formula, system, theory, remark, est. post-escape outward K.E. of ZrF2O (recoil energy 20.15 eV) [eV], est. post-escape outward K.E. of ZrF2O (recoil energy 21.26 eV) [eV], est. post-escape outward K.E. of ZrF2O (recoil energy 24.31 eV) [eV], est. post-escape outward K.E. of ZrF2O (recoil energy 35.33 eV) [eV]
"initially bare monoclinic ZrO2(-111), then modified (O replaced by 2 F: 3.0 per nm²)", "recoil ejection of Zr from the surface, kick along the outward normal to the Zr atom, which has 4 Zr-O and 3 Zr-F bonds to the surface and lies 1.76 Å below the highest atom, 1.33 nm² cell at 0 K", r2SCAN molecular dynamics, not checked against measurements; the free atom's calculated spin isn't the real one's, 0.19, 1.20, 4.27, 11.67